Computed values

Calculations on WMoS<sub>4</sub> (tungsten molybdenum sulfide) (R3m) (biaxial ε<sub>∥</sub> = +3%, (0001) plane) with GFN1-xTB (tight binding) yield an effective mass of electrons of 0.79 m_e.
With LDA, we obtain for Ta<sub>2</sub>O<sub>5</sub> (tantalum oxide) (Pmm2) (biaxial ε<sub>∥</sub> = -0.8%, (001) plane) an effective mass of electrons of 0.57 m_e.
Calculations on Ba<sub>3</sub>Ti<sub>2</sub>O<sub>7</sub> (barium titanium oxide) (Fmm2) (under biaxial strain of +2% in the (001) plane, other dimensions fixed) with r2SCAN+rVV10 yield an effective mass of electrons of 1.21 m_e.
Calculations on MgZnO2 (P3m1) (-1% biaxial strain in the (0001) plane) with PBE yield an effective mass of electrons of 0.26 m_e.
With rSCAN, we obtain for a sheet of InGaS2 (on the lattice of InGaSe2) an effective mass of electrons of 0.21 m_e.
Calculations on Ta<sub>3</sub>VN<sub>4</sub>O<sub>4</sub> (Cm) with LDA+U (remark: doubtful) yield an effective mass of electrons of 1.39 m_e.
With PBE, we obtain for GaAl<sub>2</sub>As<sub>3</sub> (gallium aluminum arsenide) (Cc) (remark: doubtful) an effective mass of electrons of 0.33 m_e.
With LDA, we obtain for WMo<sub>3</sub>O<sub>12</sub> (tungsten molybdenum oxide) (Pm) (biaxial ε<sub>∥</sub> = +1.5%, (001) plane) an effective mass of electrons of 1.12 m_e.
With vdW-DF2, we obtain for CdZrO<sub>3</sub> (cadmium zirconium oxide) (R3c) an effective mass of electrons of 0.42 m_e.
With LAK, we obtain for KLaZr<sub>2</sub>O<sub>6</sub> (potassium lanthanum zirconium oxide) (I-42m) (under biaxial strain of -3.6% in the (001) plane, other dimensions fixed) an effective mass of electrons of 1.08 m_e.
With PBE, we obtain for GaTiTaO<sub>6</sub> (gallium titanium tantalum oxide) (P4<sub>2</sub>nm) an effective mass of electrons of 1.03 m_e.
With PBEsol, we obtain for MgCdGeSiO<sub>6</sub> (R3) an effective mass of electrons of 0.30 m_e.